Computed values

At the GGA-PBEsol level, orthorhombic Au2EuGe2SrZn4 (space group Amm2) shows an alloy formation enthalpy from the I4mm parent compounds EuAuZn2Ge and SrAuZn2Ge of 0.794 meV/atom, a polycrystalline Poisson's ratio ν (Hill average) of 0.301, a longitudinal wave velocity of the polycrystalline aggregate of 3.797 km s⁻¹, a polycrystalline shear wave velocity of 2.027 km s⁻¹ and a Debye temperature from elastic constants of 250.0 K.